NbMnCoIr (space group Pmmm) by r²SCAN → field gradient Vzz (Ir) 13.9 ×10²¹ V/m², field gradient's asymmetry (Ir) 0.61, quadrupole coupling size (Ir) 275 MHz, highest NQR line (Ir) 146 MHz
La₆PN₄ (space group Cmcm, no. 63) by r²SCAN → volume 21.2 Å³/atom
Au₂Ag₄Sr₃ (space group C2/m, no. 12) by r²SCAN → field gradient Vzz (Au) 23.2 ×10²¹ V/m², field gradient's asymmetry (Au) 0.07, quadrupole coupling size (Au) 307 MHz, highest NQR line (Au) 154 MHz
Y4Ir2Ga (space group R-3m) by r²SCAN → field gradient Vzz (Ir) -0.75 ×10²¹ V/m², field gradient's asymmetry (Ir) 0.00, quadrupole coupling size (Ir) 14.9 MHz, highest NQR line (Ir) 7.44 MHz
ZnSiO₃ (space group Ibam, no. 72), holes in the valence band by HSE06+SOC (remark: The holes are so heavy that they may hop rather than move in bands, which the calculation assumes) → Seebeck coefficient at 600 K (doping 1e+18 per cm³) 883 μV/K, Seebeck coefficient at 600 K (doping 1e+19 per cm³) 684 μV/K, Seebeck coefficient at 600 K (doping 1e+20 per cm³) 486 μV/K, Seebeck coefficient at 600 K (doping 1e+21 per cm³) 288 μV/K
CuIr₂Y₂ (space group Immm, no. 71) by r²SCAN → field gradient Vzz (Ir) -33.7 ×10²¹ V/m², field gradient's asymmetry (Ir) 0.76, quadrupole coupling size (Ir) 664 MHz, highest NQR line (Ir) 363 MHz
Ru₂CoV (space group P4/mmm, no. 123) by r2SCAN+SOC → orbital moments (spins along b, Ru) 0.010 μB, orbital moments (spins along a, Ru) 0.008 μB
ordered Hf₀.₇₅Ti₀.₂₅O₂ (space group P1̄, no. 2), N dopant on an O site (N_O), 2i site, fractional coordinates 0.04, 0.03, 0.62, growth regime where this defect forms most readily by r2SCAN with HSE06 band edges (remark: further charges may be stable) → formation energy with Fermi level at valence band top (charge +2) -0.15 eV
SnGaCr₄N₂ (space group P6̄m2, no. 187) by r2SCAN+SOC → magnetic anisotropy constant 0.021 MJ/m³, magnetic anisotropy energy 0.0033 meV per magnetic atom
amorphous TiO2, P on Ti's site by HSE06 (remark: this method failed its lab check; a learned potential made the glass; the carrier often lies away from the defect) → standard deviation over sites of the transition level above valence band (0/-1) 0.18 eV, standard deviation over sites of the transition level above valence band (+1/-1) 0.11 eV
CoY₃O₆ (space group Cmc2₁, no. 36) by r2SCAN+U → energy above hull 33 meV/atom
Zn₂CdSe₃ (space group Cc, no. 9) by r2SCAN+rVV10 → rms displacement at 298 K (Cd, a) 0.130 Å, rms displacement at 298 K (Cd, b) 0.129 Å, rms displacement at 298 K (Cd, c) 0.133 Å, rms displacement at 298 K (Zn, a) 0.119 Å, rms displacement at 298 K (Zn, b) 0.118 Å, rms displacement at 298 K (Zn, c) 0.119 Å